hybrid DFT (HSE06) run on c-indium(III) oxide, Sr_In, on the 8a site with 6 O neighbours at a mean 2.18 Å (remark: this charge state isn't settled) finished: nearest-neighbour distance d_NN of Sr (neighbour: O), charge +2 = 2.29 angstrom, displacement of Sr from the lattice site in charge state +2 = 0.84 angstrom, nearest-neighbour distance d_NN of Sr (neighbour: O), charge -1 = 2.41 angstrom, displacement of Sr from the lattice site in charge state -1 = 0.00 angstrom
hybrid DFT (HSE06) run on B-Ta2O5 [C2/c], Sr on Ta's site finished: nearest-neighbour distance d_NN of Sr (neighbour: O), charge -3 = 2.24 angstrom, displacement of Sr from the lattice site in charge state -3 = 0.17 angstrom
DD-RSH-CAM run on inverse spinel zinc orthostannate [P4_122, no. 91], Sr_Sn (remark: this charge state isn't settled) finished: nearest-neighbour distance d_NN of Sr (neighbour: O), charge -1 = 2.29 angstrom, displacement of Sr from the lattice site in charge state -1 = 0.14 angstrom, nearest-neighbour distance d_NN of Sr (neighbour: O), charge -2 = 2.31 angstrom, displacement of Sr from the lattice site in charge state -2 = 0.15 angstrom
DFT (r2SCAN) run on zirconium dioxide (ZrO2) [Pca2_1, no. 29], Sr_Zr (remark: this charge state isn't settled) finished: nearest-neighbour distance d_NN of Sr (neighbour: O), charge +2 = 2.26 angstrom, displacement of Sr from the lattice site in charge state +2 = 0.26 angstrom, nearest-neighbour distance d_NN of Sr (neighbour: O), charge +1 = 2.25 angstrom, displacement of Sr from the lattice site in charge state +1 = 0.08 angstrom